Formula, Space group, Theory, Result, experiment
Tl4Bi3Cu3O8, P1, r2SCAN+rVV10, crystallographic density Dx 8.75 g/cc; energy relative to competing phases 121 meV/atom; cohesive energy (E_coh) 3.72 eV/atom, -
V4Cu3KO12, "Im-3, cubic", r2SCAN, ΔHf -2.00 eV/atom, -
Ca4P2Te, "C2/m, monoclinic", HSE06, calculated energy band gap 2.02 eV, -
PtCsBr3, "Pm-3m, cubic", r2SCAN, magnetic moment per atom 0.00 μ_B/atom, -
LiBH4, "P42/nmc, tetragonal", HSE06, calculated energy band gap 7.09 eV, -
CrF2, "Pbcn, orthorhombic", r2SCAN+U+rVV10, magnetic moment per atom 1.33 μ_B/atom, -
Nb4Tl2C3, P-3m1, r2SCAN, magnetic moment per atom 0.00 μ_B/atom, -
KN3, "C2/m, monoclinic", r2SCAN, static dielectric constant κ 5.8, KN3 (I4/mcm): static permittivity 6.9